Crystal, Space group, Case, Method, Computed band gap Eg [eV]
Ti2WIn, P4/mmm, +1% uniaxial strain along [110], HSE03+SOC, 0.0
ZrHf₂Pb₃O₉, P3m1, -, M08-HX, 6.9
CoSbS₄, C2/m, -, DFT (LDA), 0.6
RePbF₆, R3̄, -, BEEF-vdW, 1.8
CaTl2Br4, C2/m, -, DD-r2SCANH, 5.3
MgPbSe₂, R3m, -, hybrid DFT (HSE06), 2.0
KRb₂CsH₄, P4/mmm, -, DFT (r2SCAN), 2.6
HfNiCuSi2, I-4m2, -, LAK, 0.0